With DFT (PBEsol), we obtain for trigonal InGaNSb in P3m1 (+0.5% equibiaxial strain in (0001)) a volume per atom of 21.6 Å3/atom.